* monoclinic Ba2ZnBiAs (P21/m): HSE06+SOC intrinsic conductivity per unit relaxation time (σ/τ) at T = 300 K 3.3e-05 ×10¹⁸ per Ω m s, intrinsic conductivity per unit relaxation time (σ/τ) at T = 600 K 0.026 ×10¹⁸ per Ω m s, intrinsic conductivity per unit relaxation time (σ/τ) at T = 900 K 0.30 ×10¹⁸ per Ω m s